Compound & System & Method & Remark & Result \\
\hline
the gas-phase dissociative ionization e⁻ + Te(OH)2 → Te(OH)⁺ + OH + 2 e⁻ & - & CCSD(T)//ωB97X-D3(BJ) & not checked against measurements & thermochemical threshold energy at 0 K 11.48 eV \\
amorphous InGaZnO$_4$ & O atom (bonded to 3 In; 3.30 Å from the defect) at interstitial H (charge -1; as a hydroxyl; nearest metals Zn at 2.4 Å, Zn at 2.5 Å, Zn at 2.6 Å, In at 2.6 Å and Ga at 2.8 Å) & r2SCAN & such values missed their lab check; a learned potential made the glass; it may ionize in a larger cell; metals trap two of the electrons, and in HSE06 such forms are almost never as stable as charge +1 & quadrupole coupling C_Q of ¹⁷O 4.39 MHz; field-gradient asymmetry η 0.39 \\
a free-standing (010) film of 2 cation layers cut from non-polar orthorhombic (Pbcn) Hf0.5Zr0.5O2 & indexed on a 4.9 × 5.7 × 5.2 Å cell, Hf and Zr in alternate planes, bare & one-shot HSE06 on r²SCAN+rVV10 orbitals and geometries & this method missed its lab check; it may have no barrier to the lower form; only metastable; the k-mesh can miss a band edge & ionisation energy (from the bulk band edge, face with the higher vacuum level) 6.49 eV; ionisation energy (from the bulk band edge, face with the lower vacuum level) 6.21 eV \\
alpha-aluminum(III) oxide & $\mathrm{Pd_{i}}$ & r²SCAN with HSE06 band edges & a further charge may be stable; a lower state may be missing & lowest stable charge -2 e \\